DFT results

We ran DFT (PBE) on Ga2AlPAs2 (space group Imm2) (biaxial ε∥ = +0.5%, (001) plane) and found that its cell length a is 4.025 Å, its b-axis length is 12.07 Å, its c is 5.633 Å, its theoretical density is 4.213 g/cc, its mean nearest-neighbour (NN) spacing is 2.428 Å and its distance from phosphorus to the closest atom in its first coordination shell is 2.399 Å. When Sr5V3Mn2O15 (space group P-3m1) is calculated with PBE+U, the cell length a is 5.612 Å and the c is 11.58 Å. We ran rev-vdW-DF2 on MoSeTe (space group P-3m1) (biaxial ε∥ = +1.2%, (0001) plane) and found that its cell length a is 3.459 Å, its c is 13.48 Å, its theoretical density is 7.192 g/cc, its mean nearest-neighbour (NN) spacing is 2.619 Å, its distance from selenium to the closest atom in its first coordination shell is 2.565 Å and its maximum first-shell Se–neighbour separation r_max is 2.565 Å. We ran rev-vdW-DF2 on AlBN2 (space group P-62m) (under 2 GPa pressure) and found that its cell length a is 4.885 Å, its c is 6.134 Å, its theoretical density is 2.586 g/cc, its mean nearest-neighbour (NN) spacing is 1.553 Å, its distance from aluminum to the closest atom in its first coordination shell is 1.743 Å and its maximum first-shell Al–neighbour separation r_max is 1.872 Å. When Sc2InAlGaN5 (space group Cm) is calculated with DFT (PBE), the cell length a is 10.28 Å, the b-axis length is 3.113 Å, the c is 7.729 Å, the theoretical density is 5.612 g/cc, the mean nearest-neighbour (NN) spacing is 2.106 Å and the lattice angle β of the conventional cell is 117.3 °. When Ga4Al2N5P (space group P3m1) is calculated with DFT (PBE), the cell length a is 3.282 Å, the c is 16.26 Å, the theoretical density is 4.749 g/cc and the mean nearest-neighbour (NN) spacing is 1.977 Å. We ran DFT (PBE) on TaW (space group Cmmm) and found that its cell length a is 3.238 Å, its b-axis length is 4.612 Å, its c is 4.557 Å, its theoretical density is 17.80 g/cc and its mean nearest-neighbour (NN) spacing is 2.795 Å. We ran DFT (PBEsol) on SnGe2SiO8 (space group Cmmm) (ε_[100] = -1%, uniaxial) and found that its cell length a is 6.173 Å, its b-axis length is 6.339 Å, its c is 5.888 Å, its theoretical density is 6.055 g/cc, its mean nearest-neighbour (NN) spacing is 1.856 Å and its distance from silicon to the closest atom in its first coordination shell is 1.777 Å. When Ge4Si3C (space group Pm) is calculated with DFT (PBE), the cell length a is 6.556 Å, the b-axis length is 3.759 Å, the c is 6.584 Å, the theoretical density is 4.192 g/cc, the mean nearest-neighbour (NN) spacing is 2.207 Å and the lattice angle β of the conventional cell is 109.2 °. We ran rev-vdW-DF2 on AlBNP (space group P3m1) and found that its cell length a is 3.024 Å, its c is 13.67 Å, its theoretical density is 2.539 g/cc and its mean nearest-neighbour (NN) spacing is 1.886 Å. We ran DFT (PBEsol) on RuNi3Ge4 (space group Pm) and found that its cell length a is 5.565 Å, its b-axis length is 3.181 Å, its c is 6.103 Å, its theoretical density is 8.726 g/cc, its mean nearest-neighbour (NN) spacing is 2.361 Å and its lattice angle β of the conventional cell is 90.20 °. When PrAu2Al2 (space group P4/nmm) (-1.5% biaxial strain in the (110) plane) is calculated with DFT (PBEsol), the cell length a is 4.374 Å, the c is 10.22 Å, the theoretical density is 10.00 g/cc, the mean nearest-neighbour (NN) spacing is 2.662 Å, the distance from gold to the closest atom in its first coordination shell is 2.458 Å and the maximum first-shell Au–neighbour separation r_max is 2.560 Å.